DFT results

ZnNi₆La₁₂ (space group Im3̄) by r²SCAN → calculated band gap 0.00 eV
Mn₂KCs₂Br₇ (space group I4/mmm) by HSE → calculated band gap 4.47 eV
Rh₃GeBi₂ (space group Cmc2₁) by r²SCAN → nearest neighbours (Rh–Ge) 2.45 Å, nearest neighbours (Rh–Bi) 2.73 Å
SrLaMg2 (space group P4/mmm) by r²SCAN → calculated band gap 0.00 eV
SrBa₂PoO₆ (space group R3̄) by r²SCAN → electrons per atom (filled shells, Ba 5p) 5.9, band centre from the valence band top (filled shells, Ba 5p) -10.57 eV, electrons per atom (filled shells, Po 6p) 1.3, band centre from the valence band top (filled shells, Po 6p) -3.93 eV, electrons per atom (filled shells, O 2p) 5.2, band centre from the valence band top (filled shells, O 2p) -1.30 eV
Ir₂RuZr₃ (space group Cmmm) by r²SCAN → volume 17.6 Å³ per atom
VPt6Al (space group P4/mmm) by r²SCAN → sizes of spin moments (with spin-orbit coupling, V) 1.38 μB
WTb₃B₇ (space group Cmcm) by r²SCAN → volume 12.1 Å³ per atom
HfBiSbO₆ (space group P3̄1c) by r²SCAN → field gradient Vzz (Bi) -4.22 ×10²¹ V/m², field gradient's asymmetry (Bi) 0.00, quadrupole coupling size (Bi) 43.1 MHz, highest NQR line (Bi) 7.18 MHz, field gradient Vzz (Hf) 15.0 ×10²¹ V/m², field gradient's asymmetry (Hf) 0.00
RhAsP (space group P21/c) by r2SCAN + spin-orbit coupling → valence spin splitting 0.00 meV, valence spin splitting coefficient α 0.00 eV Å, conduction spin splitting 0.00 meV, conduction spin splitting coefficient α 0.00 eV Å
Cu₂RbI₃ (space group Cmcm) by r2SCAN+rVV10 → shear modulus 8.4 GPa, Young's modulus 21.7 GPa, Poisson ratio 0.30, density 4.97 g/cm³, hydrostatic bulk modulus 16.0 GPa, universal anisotropy index 1.8
Y2ZrPd3Al3 (space group Amm2) by r²SCAN → nearest neighbours (Pd–Al) 2.57 Å, nearest neighbours (Zr–Pd) 2.82 Å, nearest neighbours (Y–Pd) 2.92 Å
phenakite-type Li₂SeO₄ by r²SCAN → shear modulus 20.7 GPa, Young's modulus 54.7 GPa, Poisson ratio 0.32, density 2.99 g/cm³, hydrostatic bulk modulus 51.1 GPa, universal anisotropy index 0.45
Cu₃NiLa₄ (space group Pm) by r²SCAN → permittivity at 633 nm (ε1) -8.1, permittivity at 633 nm (ε2) 18
Rb5GaCl6 (space group C2/m) by r2SCAN+rVV10 shifted to the HSE06 gap → refractive index at long wavelengths 1.64, electronic permittivity 2.70, refractive index at 589 nm 1.67, birefringence at long wavelengths 0.001, birefringence at 589 nm 0.001, Abbe number 31
Rb₄HI₂Cl (space group P2/m) by r2SCAN+rVV10 shifted to the HSE06 gap → refractive index at 589 nm (along a) 1.68, refractive index at 589 nm (along b) 1.69, refractive index at 589 nm (perpendicular to the ab plane) 1.70
La14MgAl (space group P4/mmm) by r²SCAN (remark: metallic, and in good metals electrons carry most of the heat) → bulk over shear modulus 1.62, longitudinal sound speed 2.89 km/s, transverse sound speed 1.68 km/s, mean sound speed 1.86 km/s, Debye temperature 170 K, minimum lattice thermal conductivity 0.33 W/(m K)
FeV₃N (space group Cmcm) by r²SCAN → field gradient Vzz (Fe) -3.41 ×10²¹ V/m², field gradient's asymmetry (Fe) 0.30, field gradient Vzz (N) -0.61 ×10²¹ V/m², field gradient's asymmetry (N) 0.14, quadrupole coupling size (N) 0.303 MHz, highest NQR line (N) 0.238 MHz
C₁₇H₁₃FO₂ (space group P1̄) by r2SCAN+rVV10 → electron density of states mass 5.3 m_e, effective density of conduction states at 300 K 3.1e+20 per cm³, distance to the next conduction band 0.02 eV, hole mass 5.5 m_e, hole density of states mass 6.5 m_e, effective density of valence states at 300 K 4.2e+20 per cm³
TiLiCl₄ (space group P2/m) by r2SCAN+U+rVV10 → mean electron effective mass 14.00 electron masses
AgBa₂ (space group Pnma) by r2SCAN+rVV10 → states at the Fermi level per eV per atom of its element (Ba 5d) 1.03, states at the Fermi level per eV per atom of its element (Ag 4d) 0.026
GaCuY₂ (space group Fm3̄m) by r²SCAN → colour CIELAB (L*) 74, colour CIELAB (a*) 4, colour CIELAB (b*) 0.00, colour CIELAB (C*) 4
CaSrN (space group C2/m) by r2SCAN+rVV10 → interband ε2 (0.5 eV) 0.26, interband ε2 (0.75 eV) 0.14, interband ε2 (1 eV) 0.21, interband ε2 (1.25 eV) 0.16, interband ε2 (1.5 eV) 0.28, interband ε2 (2 eV) 3.5
CaYSn2 (space group Pmc21) by r²SCAN → colour CIELAB (L*) 72, colour CIELAB (a*) 0.00, colour CIELAB (b*) -3, colour CIELAB (C*) 3
NiCr3S6 (space group R-3) by HSE → calculated band gap 0.00 eV
VTlBr₂F (space group P4/mmm) by r2SCAN+U+rVV10 → electron density of states mass 0.26 m_e, effective density of conduction states at 300 K 3.3e+18 per cm³, distance to the next conduction band of its spin 1.04 eV, hole mass 7.2 m_e, hole density of states mass 15 m_e, effective density of valence states at 300 K 1.5e+21 per cm³
PtBa₂As₃ (space group Fmmm) by r2SCAN+rVV10 → volume 27.1 Å³ per atom
Mo2CoPt (space group Pmmm) by r²SCAN → formation energy -0.11 eV per atom
Cd₃Ag₂P₁₀ (space group R3m) by r²SCAN → electron density of states mass 0.54 m_e, effective density of conduction states at 300 K 9.9e+18 per cm³, distance to the next conduction band 0.75 eV, hole mass 0.53 m_e, hole density of states mass 2.1 m_e, effective density of valence states at 300 K 7.6e+19 per cm³
SnBaP₂Se₈ (space group P3̄) by r2SCAN+rVV10 → field gradient Vzz (Ba) 1.00 ×10²¹ V/m², field gradient's asymmetry (Ba) 0.00, quadrupole coupling size (Ba) 5.69 MHz, highest NQR line (Ba) 2.84 MHz, field gradient Vzz (Sn) -0.52 ×10²¹ V/m², field gradient's asymmetry (Sn) 0.00
AlCaKTe₃ (space group Cmcm) by r2SCAN+rVV10 → band centre from the valence band top (filled shells, Te 5p) -1.76 eV
ordered TlIn₀.₅Ga₀.₅Br₂ (space group P2/m) by r2SCAN+rVV10 → field gradient Vzz (In) 0.62 ×10²¹ V/m², field gradient's asymmetry (In) 0.89, quadrupole coupling size (In) 11.6 MHz, highest NQR line (In) 1.80 MHz, field gradient Vzz (Ga) 0.22 ×10²¹ V/m², field gradient's asymmetry (Ga) 0.21